With DFT (PBEsol), we obtain for triclinic Ba2Sb2AsP3 (P1) an energy of formation of -0.61 eV per atom.